Computed values

According to SevenNet-0 (machine-learned potential), Fe3NiB4 (Pmn21) has an isotropic shear modulus μ (Hill approximation) of 81.49 GPa and a VRH-averaged elastic modulus E of 220.1 GPa.
At the DFT-PBE level, CaRh2 (Fd-3m) (at 5 GPa) shows a cell parameter a of 7.471 Å, a ρ_calc of 7.834 g/cm^3, an average distance from each atom to its closest neighbor of 2.793 Å, a minimum first-shell coordination distance d_min of Rh of 2.641 Å, a largest Rh–ligand distance in the first coordination shell of 2.641 Å and a ΔV/V of -3.625 %. Experimentally, CaRh2 (C15, Fd-3m) at ambient pressure has a = 7.525 Å.
According to PET-MAD-S 1.6 (machine-learned potential), monoclinic C3HfTaW (C2/c) has a frequency of the lowest Γ-point optical mode (negative values denote imaginary frequencies) of -138.5 cm^-1.
According to revPBE+D3(BJ), monoclinic arsenic telluride (C2/m) has a frequency of the lowest Γ-point optical mode (negative values denote imaginary frequencies) of 49.27 cm^-1.
According to DFT (LDA), orthorhombic CMoNbSi (Pmm2) has a DOS near EF (about ±0.2 eV) of 0.463 states/eV per atom and a mean magnitude of the group velocity on the Fermi surface of 4.025 10⁵ m/s.
According to DFT-PBEsol, rocksalt nickel oxide (remark: doubtful) has a DOS near EF (about ±0.2 eV) of 0.908 states/eV per atom and a mean magnitude of the group velocity on the Fermi surface of 4.231 10⁵ m/s.
At the WC level, a sheet of TiSn2S4Se2 (remark: doubtful) shows an electron affinity χ of 5.81 eV.
At the DFT-PBEsol level, monoclinic ordered AlP0.25As0.5Sb0.25 (Cm) shows a heat of formation of -0.36 eV per atom.
According to DFT-r2SCAN, HfVO4 (P-4m2) has a volume per atom of 10.1 Å^3/atom.
According to DFT-PBEsol, Pt4NiAl3 (P3m1) has a ρ_calc of 13.42 g/cm^3, an average distance from each atom to its closest neighbor of 2.525 Å, a cell parameter a of 2.854 Å, a lattice constant c of 16.15 Å and an average nearest-neighbor distance at the 12-coordinate Ni site of 2.700 Å.
At the DFT-PBE level, orthorhombic Co4In9Y11 (Cmmm) shows a net magnetic moment μ of 0.00 μ_B/atom.
According to MS2, monoclinic ordered Ga0.125Al0.875As0.5Sb0.5 (Cm) (+3% biaxial strain parallel to (100)) has a calculated lowest direct band-gap energy E_dir of 0.639 eV.
At the DFT (LDA) level, cubic K3O12W4 (Im-3m) (at 4 GPa) shows a DOS near EF (about ±0.4 eV) of 0.167 states/eV per atom.
At the Stillinger-Weber (force field) level, tetragonal ordered Cd0.5Zn0.5S (P-4m2) (at 3 GPa) shows a volume per atom of 21.4 Å^3/atom.
At the PET-OMAD-S (machine-learned potential) level, rhombohedral ordered CdS0.5Se0.5 (R3m) ((0001) plane strained biaxially by +3%, remaining dimensions unchanged) shows a strain energy of 17.51 meV per atom and an average in-plane stress (σxx + σyy)/2 (tensile > 0) of 3.334 GPa.
At the PET-MAD-S 1.6 (machine-learned potential) level, monoclinic Ge4Ni7PdSi4 (Pm) shows a volume per atom of 13.0 Å^3/atom.